Calculated properties

## tetragonal Cd<sub>2</sub>Hg in I4/mmm, No. 139
r²SCAN+rVV10, from the Fermi surface results
average unscreened plasma frequency: 8.02 eV

## trigonal CrAgP<sub>2</sub>S<sub>6</sub> in P-31c, No. 163
DFT (r2SCAN) results
remark: the magnetic order is undecided
maximum local magnetic moment: 2.84 μB
magnetization: 0.00 T
FM stabilisation energy against the most favourable competing order: 0.0 meV per magnetic atom

## rhombohedral AlSiS<sub>3</sub> in R-3, No. 148
r²SCAN+rVV10 results
average volume per atom: 19.2 Å³/atom

## orthorhombic Co<sub>2</sub>KTe<sub>2</sub> in Cmmm, No. 65, (131) surface
DFT (r2SCAN) results
surface energy per unit area: 0.22 J/m²